Calculated properties

Crystal, Case, Functional, Remark, Result
near-interface oxygen vacancy in a-SiO₂/a-InGaZnO₄, "3.2 Å from interface 1 in a-SiO₂, coordinated by 2 Si", HSE, one site in one model; a metastable level; this method missed its lab check, +1/0 CTL referenced to the VBM of amorphous InGaZnO₄ 1.06 eV; conduction band minimum of amorphous InGaZnO₄ minus the (+1/0) charge transition level 1.56 eV; +1/0 CTL referenced to the VBM of amorphous SiO₂ 1.65 eV; conduction band minimum of amorphous SiO₂ minus the (+1/0) charge transition level 5.82 eV
"O-vacancy defect with NH added, near the a-Al₂O₃/a-InGaZnO₄ heterointerface", "within non-crystalline InGaZnO₄, 6.4 Å from interface no. 1", HSE, one site in one model; a metastable level; the glass itself may hold the carrier; the passivant doesn't stay bonded at the defect; this method missed its lab check, +2/+1 CTL referenced to the VBM of amorphous InGaZnO₄ 2.12 eV